Simulation summary

According to r2SCAN ΔSCF on HSE06 geometries, an O atom (bonded to 1 S at 1.54 Å, 1 Al at 1.87 Å and 1 In at 2.43 Å; bonded to the added S; at the interface) at an O vacancy with added S (charge +6; 0.9 Å into the amorphous InGaZnO4 from the interface) in a stack of amorphous Al2O3 on amorphous InGaZnO4 (remark: atoms' shifts narrowly missed their lab check; one small model of the interface; includes a wider rearrangement of the stack; an unsure alignment; atoms move off their sites) has a core-level O 1s binding-energy shift (relative to the same atom without the defect) of 4.13 eV. At the PBEsol ΔSCF on HSE06 geometries level, an O atom (bonded to 3 Al at 1.77 to 1.84 Å; 3.1 Å from the defect's centre; 3.4 Å into the amorphous Al2O3 from the interface) at an O vacancy (charge 0; 1.2 Å into the amorphous Al2O3 from the interface) in a stack of all-amorphous Al2O3-on-InGa3Zn2O8 stack (remark: atoms' shifts narrowly missed their lab check; one small model of the interface; includes a wider rearrangement of the stack; atoms move off their sites) shows a core-level O 1s binding-energy shift (relative to the mean line inside the amorphous Al2O3 without the defect) of 0.07 eV, an initial-state part of the O 1s shift (relative to the mean line inside the amorphous Al2O3 without the defect) of 0.16 eV and a final-state (screening) part of the O 1s shift (relative to the mean line inside the amorphous Al2O3 without the defect) of -0.09 eV.